Computed values

AlAs, (110) film, about 8 Å thick
functional: LAK
electron affinity: 3.9 eV

(11-20) CdSiCTe surface (space group R3m), 7.8 Å thick film
functional: r²SCAN
electron affinity: 4.3 eV

(0 1 0) HfTi2Si3C6 surface (space group Cm), 4.8 Å thick film
functional: PBE
electron affinity: 4.1 eV

ordered Cd0.5Zn0.5O, film, in (11-20) orientation,, ~8 Å thick, indexed on the ordered crystal's axes
functional: HSE06@PBE
electron affinity: 4.9 eV

(0 0 1) CaC2-type barium dioxide surface, 6.9 Å thick film
functional: LDA
electron affinity: 2.4 eV

(11-20) RbO3Cl surface (space group R3m), 9.1 Å thick film
functional: PBEsol
electron affinity: 1.7 eV

(11-20) 2H-copper(I) gallium oxide surface (space group P63/mmc), 4.5 Å thick film
functional: HSEsol
electron affinity: 3.6 eV

(1 0 0) diniobium pentoxide surface (space group Pmmn), 9.5 Å thick film
functional: PBE
electron affinity: 4.5 eV
lab value: Nb2O5 (phase not stated): electron affinity 4.25 eV (from conduction band minimum versus vacuum)